Simulation summary

## AgBGeO4 (I-4)
HSE06 results
calculated min. direct gap: 4.152 eV

## Mg2CdZnTe4 (Pmm2), +1.12% shear deformation between [010] and [100]
evGW0@r2SCAN results
calculated min. direct gap: 2.816 eV

## Pb7SnS8 (P4/mmm)
HSE06 results
calculated min. direct gap: 0.391 eV

## chalcopyrite AgFeSe2
HSEsol results
calculated min. direct gap: 1.721 eV
highest spin moment of any atom: 3.743 Bohr magnetons

## ordered In0.75Ga0.25S (R3m), in the In3GaSe4 lattice
r2SCAN+D3(BJ) results
calculated min. direct gap: 0.884 eV

## CsRbCaBrI3 (Imm2)
HSE06 results
calculated min. direct gap: 4.938 eV

## LaSnSbO6 (P312)
HSE06 results
calculated min. direct gap: 5.252 eV

## In2Al2PAs3 (P-4m2), -1% isotropic strain within the (110) plane
PBEsol results
calculated min. direct gap: 0.852 eV